Calculated properties

When CrNbSc2C3 in Cmcm is calculated with r2SCAN meta-GGA, the shear modulus is 118 GPa and the Young's modulus is 292 GPa.

We ran r2SCAN meta-GGA on Ni11Nd2LiGe8 in Amm2 (spin polarization neglected) and found that its volume is 13.9 Å³ per atom.

We ran r2SCAN meta-GGA on the (21-31) surface of IrB in P-6m2 and found that its surface energy is 2.06 J/m².

We ran r2SCANh on SnCd7Si8P16 in I-4 (spin polarization neglected) and found that its density is 3.95 g/cm³.

We ran r2SCAN meta-GGA on the (1 1 -1) facet of Cd3K2GeP4 in Cm and found that its surface energy is 0.39 J/m².

When Fe3UB2 in P6/mmm is calculated with r2SCAN meta-GGA, the bulk modulus is 194 GPa.

We ran r2SCAN meta-GGA on TiSi2 in P6422 (elements: metals) and found that its energy of the cheapest swap of two unlike atoms is 3.53 eV.

When In3AgAs2Te2 in P-4m2 is calculated with r2SCAN meta-GGA, the density is 5.71 g/cm³, the energy above competing phases is 11 meV/atom and the cohesive energy is 2.91 eV/atom.

When AlRbH2 in Cmcm is calculated with r2SCAN meta-GGA, the electronic permittivity by r2SCAN is 4.98.

When Bi2Pb4Te7 in R-3m is calculated with r2SCAN+rVV10, the energy of formation is -0.40 eV per atom.

When the (131) surface of ScMgCo4B4 in Cmmm (no spin) is calculated with r2SCAN meta-GGA, the work function is 4.43 eV.

When Zn2GeSiN4 in P21 is calculated with r2SCAN meta-GGA, the energy of formation is -0.64 eV per atom.

When ScCu2YTe4 in I-4 is calculated with r2SCAN+rVV10, the energy of formation is -0.76 eV per atom.

We ran r2SCAN meta-GGA on the (1 1 0) facet of AlCuTb2 in P4/mmm and found that its surface energy is 1.14 J/m².

We ran r2SCAN meta-GGA on the (11-20) facet of Ga3Fe7 in R-3m and found that its work function is 4.68 eV.

When Ga11ZnHf4 in P4mm is calculated with r2SCAN meta-GGA, the energy of formation is -0.41 eV per atom.